DFT results

Q: What does PBE+D3(BJ) give for Al2PSb [P-4m2] (shear strain of +3.6% between the [110] and [001] directions)?
A: The lowest q = 0 optical phonon frequency ν_opt (minus sign if imaginary) is 91.77 cm⁻¹.

Q: What does PBE give for strontium zirconate [Pm-3m] (lattice fixed to that of SrTiO3)?
A: The lowest q = 0 optical phonon frequency ν_opt (minus sign if imaginary) is -135.6 cm⁻¹.

Task: estimate the LDA result for NiRu [P4/mmm] (lattice fixed to that of NiCu).
Answer: lowest q = 0 optical phonon frequency ν_opt (minus sign if imaginary) 237.1 cm⁻¹

Q: What does PBEsol give for CdZnS2 [P3m1]?
A: The lowest q = 0 optical phonon frequency ν_opt (minus sign if imaginary) is 56.55 cm⁻¹, the orientationally averaged electronic relative permittivity εr,∞ is 6.180 and the orientationally averaged refractive index in the long-wavelength limit is 2.486.

Q: What does PET-OMat-S (machine-learned potential) give for Sn5S4Se [I4/mmm]?
A: The lowest q = 0 optical phonon frequency ν_opt (minus sign if imaginary) is -57.09 cm⁻¹.

Q: What does PET-OMat-S (machine-learned potential) give for LaInAs [I41md]?
A: The lowest q = 0 optical phonon frequency ν_opt (minus sign if imaginary) is 40.50 cm⁻¹.

Task: estimate the SevenNet-0 (machine-learned potential) result for MoCu2Al [F-43m].
Answer: lowest q = 0 optical phonon frequency ν_opt (minus sign if imaginary) 106.2 cm⁻¹

Q: What does MACE-MPA-0 (machine-learned potential) give for MgHg4S5 [R3m]?
A: The lowest q = 0 optical phonon frequency ν_opt (minus sign if imaginary) is 20.82 cm⁻¹.

Q: What does PBEsol give for Na2Au2TeSe [P4mm] (under 1 GPa pressure)?
A: The lowest q = 0 optical phonon frequency ν_opt (minus sign if imaginary) is -65.21 cm⁻¹.

Q: What does PET-OMat-S (machine-learned potential) give for TiMo2N3 [P63/mmc]?
A: The lowest q = 0 optical phonon frequency ν_opt (minus sign if imaginary) is 88.39 cm⁻¹.

Task: estimate the GFN1-xTB (tight binding) result for Ge3Si [P-4m2] (+1.5% uniaxial strain along [100], other dimensions held).
Answer: lowest q = 0 optical phonon frequency ν_opt (minus sign if imaginary) 72.92 cm⁻¹

Task: estimate the PBEsol result for NaCdP [P63mc].
Answer: lowest q = 0 optical phonon frequency ν_opt (minus sign if imaginary) 26.55 cm⁻¹

Q: What does MACE-MPA-0 (machine-learned potential) give for alpha-quartz germanium dioxide [P3121]?
A: The lowest q = 0 optical phonon frequency ν_opt (minus sign if imaginary) is 103.6 cm⁻¹.

Task: estimate the PBEsol result for cubic cobalt monogermanide (under 2 GPa pressure).
Answer: lowest q = 0 optical phonon frequency ν_opt (minus sign if imaginary) 145.5 cm⁻¹

Task: estimate the PBE result for a sheet of InS (on the lattice of InSe).
Answer: lowest q = 0 optical phonon frequency ν_opt (minus sign if imaginary) 37.81 cm⁻¹

Task: estimate the PBE+D3 result for Ca3NP [Pm-3m].
Answer: lowest q = 0 optical phonon frequency ν_opt (minus sign if imaginary) 95.89 cm⁻¹

Task: estimate the PBEsol result for an isolated sheet of BiSbSe2Te.
Answer: lowest q = 0 optical phonon frequency ν_opt (minus sign if imaginary) 46.84 cm⁻¹

Task: estimate the PBEsol result for A15 Nb3Si (under 8 GPa pressure).
Answer: lowest q = 0 optical phonon frequency ν_opt (minus sign if imaginary) 39.20 cm⁻¹

Task: estimate the SevenNet-0 (machine-learned potential) result for delafossite CuRhO2 [R-3m] (+3% biaxial strain in the (0001) plane, other dimensions held).
Answer: lowest q = 0 optical phonon frequency ν_opt (minus sign if imaginary) 102.5 cm⁻¹

Task: estimate the PBEsol result for chalcopyrite zinc tin arsenide [I-42d].
Answer: lowest q = 0 optical phonon frequency ν_opt (minus sign if imaginary) 58.59 cm⁻¹

Task: estimate the MACE-MPA-0 (machine-learned potential) result for RuNbO4 [Cmmm].
Answer: lowest q = 0 optical phonon frequency ν_opt (minus sign if imaginary) -98.76 cm⁻¹

Q: What does PBE give for GaAlAsSb [P3m1]?
A: The lowest q = 0 optical phonon frequency ν_opt (minus sign if imaginary) is 51.50 cm⁻¹.

Task: estimate the PW91 result for CuPt-ordered In2PAs.
Answer: lowest q = 0 optical phonon frequency ν_opt (minus sign if imaginary) 47.33 cm⁻¹

Task: estimate the PET-OMAD-S (machine-learned potential) result for In2TeS [R-3m].
Answer: lowest q = 0 optical phonon frequency ν_opt (minus sign if imaginary) 76.93 cm⁻¹